crystal; space group; theory; remark; result
Sc2AsSe; P4/mmm, #123; DFT (r2SCAN); -; "absorption of a small sphere in water (400 to 700 nm) 13 μm²/μm³; absorption of a small sphere in water (700 to 1350 nm) 17 μm²/μm³"
Rb3Sm(BO3)2; P-3m1, #164; r2SCAN shifted to the HSE06 gap; -; "refractive index at long wavelengths 1.65; electronic permittivity 2.72; refractive index at 589 nm 1.67; birefringence at long wavelengths 0.042; birefringence at 589 nm 0.045; Abbe number 54"
ScZrCu4Ga2; P-6m2, #187; DFT (r2SCAN); metallic, and in good metals electrons carry most of the heat; "electronic thermal conductivity by Wiedemann Franz at 300 K 31 W/(m K); bulk over shear modulus 2.00; longitudinal sound speed 5.37 km/s; transverse sound speed 2.94 km/s; mean sound speed 3.28 km/s; Debye temperature 395 K; minimum lattice thermal conductivity 1.0 W/(m K)"
C13H11CuN3O2S; P-1; r2SCAN+rVV10; -; "field gradient Vzz (Cu) -14.9 ×10²¹ V/m²; field gradient's asymmetry (Cu) 0.07; quadrupole coupling size (Cu) 79.4 MHz; highest NQR line (Cu) 39.7 MHz; field gradient Vzz (S) 21.3 ×10²¹ V/m²; field gradient's asymmetry (S) 0.06"
Hf5Zn4Al; P4/mmm; DFT (r2SCAN); -; "plasma frequency 2.78 eV; rms Fermi velocity 3.82 ×10⁵ m/s; resistivity times mean free path 25.8 ×10⁻¹⁶ Ω m²; lowest plasma frequency 1.75 eV; highest plasma frequency 3.18 eV; resistivity times mean free path along best axis 20.5 ×10⁻¹⁶ Ω m²"
Na8P2S; C2/m, #12; DFT (r2SCAN); -; electron effective mass 0.18 electron masses
La2YAg; Imm2, #44; DFT (r2SCAN); -; "mean Bader charge (La) 0.58 e; mean Bader charge (Y) 0.63 e; mean Bader charge (Ag) -1.70 e"
TlY2CuSe4; Cmcm, #63; r2SCAN+rVV10; -; "energy above hull 0.0 meV/atom; cohesive energy 4.78 eV/atom; density 6.25 g/cm³; formation energy with spin-orbit coupling -1.512 eV/atom"
Ag6InGa8; R-3, #148; DFT (r2SCAN); -; "electrons per atom (filled shells, Ga 4s) 1.2; band centre from the Fermi level (filled shells, Ga 4s) -6.28 eV; electrons per atom (filled shells, Ga 4p) 2.2; band centre from the Fermi level (filled shells, Ga 4p) -4.00 eV"
Sn2TaNbTe4; P-6m2; r2SCAN+rVV10; -; resistivity times mean free path along worst axis 63.3 ×10⁻¹⁶ Ω m²
LiPaBr6; C2/m, #12; r2SCAN+rVV10; -; formation energy -1.62 eV per atom
CsZnVCl6; C2, #5; r2SCAN+U+rVV10; -; "energy above hull 46 meV/atom; density 2.89 g/cm³"
HfCo2SiC; Cmcm, #63; DFT (r2SCAN); -; volume 11.8 Å³ per atom
Ta2WO6; P4_2/mnm, #136; r2SCAN+U; -; "electrons per atom (filled shells, Ta 5d) 2.4; band centre from the valence band top (filled shells, Ta 5d) -6.16 eV; electrons per atom (filled shells, W 5d) 4.2; band centre from the valence band top (filled shells, W 5d) -2.87 eV; electrons per atom (filled shells, O 2p) 4.9; band centre from the valence band top (filled shells, O 2p) -5.46 eV"
KHSO5·H2O; C2/c, #15; r2SCAN+rVV10; -; electron effective mass 5.70 electron masses
Ti2MnAu; P4/mmm; DFT (r2SCAN); -; "width of hyperbolic range 0.00 eV; mean interband ε2 from 800 to 2500 nm 42"
Zr5RuRh4; P4/mmm, #123; DFT (r2SCAN); -; "field gradient Vzz (Ru) 1.72 ×10²¹ V/m²; field gradient's asymmetry (Ru) 0.00; quadrupole coupling size (Ru) 19.1 MHz; highest NQR line (Ru) 5.73 MHz"
KGaPaCl6; P-31c, #163; hybrid DFT (HSE06); -; computed band gap 3.47 eV
SrCaY4S8; R3m; r2SCAN+rVV10; -; "shear modulus 15.3 GPa; Young's modulus 42.3 GPa; Poisson ratio 0.39; density 3.21 g/cm³; hydrostatic bulk modulus 61.6 GPa; universal anisotropy index 1.4"
Ni7AlP2; I4/mmm, #139; DFT (r2SCAN); -; formation energy -0.52 eV per atom
Bi2SnS4; C2/m, #12; r2SCAN shifted to the HSE06 gap with spin–orbit coupling; -; "refractive index at 589 nm (at 31° from a) 3.89; refractive index at 589 nm (along b) 3.96; refractive index at 589 nm (at 58° from c) 3.83"
NaMgFe(SO4)3; R-3, #148; r2SCAN+U; -; "field gradient Vzz (S) 1.99 ×10²¹ V/m²; field gradient's asymmetry (S) 0.83; quadrupole coupling size (S) 3.34 MHz; highest NQR line (S) 1.85 MHz"
Ba4Hf3O10; I4/mmm, #139; DFT (r2SCAN); -; distance to the next valence band 0.00 eV
Rb2NaPdF6; I4/mmm, #139; r2SCAN shifted to the HSE06 gap; -; "refractive index at 589 nm (across c) 1.59; refractive index at 589 nm (along c) 1.57"